Simulation summary

Within ωB97M-V/SMD//B3LYP-D4, the SiF₃-N(SiH₃)₂ + H₃PO₄ reaction in water (Si–N bond breaking, silicon nitride cluster model) (1 extra explicit H2O, 1 M etchant, associative mechanism) (remark: this method missed its lab check) is found to have a ΔE_elec of the product complex vs. separated reactants of -84.3 kJ/mol.
Within ωB97M-V/SMD//B3LYP-D4, the Ge-Ge bond oxidation by aqueous H₂O₂ in wet etching of germanium (modeled as a Ge(OH)F₂-GeH₃ cluster) (reactants plus 3 explicit H2O, etchant conc. 1 M, multistep oxidative route) (remark: this method missed its lab check) is found to have a ΔE_elec of the product complex vs. separated reactants of -417.5 kJ/mol.
Within ωB97M-V/SMD//B3LYP-D4, the aqueous cleavage of the Si-C bond of Si(OH)2F-CH2SiH3 (a cluster model of SiC or SiCO) by two HF (3 further explicit waters, etchant at 1 mol/L, its parts already together, associative path) (remark: this method missed its lab check) is found to have a ΔE_elec of the product complex vs. separated reactants of -148.2 kJ/mol.
NH₄⁺-assisted Si–N cleavage by aqueous HF₂⁻ in the Si(CH₃)₂(NH₂)-NHSiH₃ model of SiCN (associative mechanism, 3 additional explicit waters, preformed etchant complex at 1 mol/L) was studied in ωB97M-V/SMD//B3LYP-D4 (remark: this method missed its lab check), where its ΔE_elec of the product complex vs. separated reactants equals -77.0 kJ/mol.
the aqueous cleavage of the Si-O bond of Si(OSiH3)(OH)2-OSiH3 (a cluster model of SiO2) by water (2 further explicit waters, in pure water, associative path) was studied in ωB97M-V/SMD//B3LYP-D4 (remark: this method missed its lab check), where its ΔE_elec of the product complex vs. separated reactants equals -29.6 kJ/mol.
Within ωB97M-V/SMD//B3LYP-D4, the Si(OH)₃-Si(SiH₃)₂GeH₃/H2O etch reaction (SiGe cluster model, Si-Si bond breaking, aqueous) (model with 3 extra explicit waters, reacting associatively in pure water) (remark: this method missed its lab check) is found to have a ΔE_elec of the product complex vs. separated reactants of -131.3 kJ/mol.
Within ωB97M-V/SMD//B3LYP-D4, Ga–Sb bond cleavage in GaCl₂(H₂O)-SbH₂ (a cluster model of GaSb) by H₃PO₄ in aqueous solution (1 M etchant, 3 more waters treated explicitly, bond from the metal to the incoming group forms first) (remark: this method missed its lab check; includes the metal's uptake of water; the metal may hold too few waters) is found to have a ΔE_elec of the product complex vs. separated reactants of -51.8 kJ/mol.
Si-O bond breaking by OH⁻(aq) in SiO₂ modeled as a SiF₃-OSi(OH)₃ cluster (2 additional explicit water molecules, 1 M etchant, associative mechanism) was studied in ωB97M-V/SMD//B3LYP-D4 (remark: this method missed its lab check), where its ΔE_elec of the product complex vs. separated reactants equals -174.6 kJ/mol.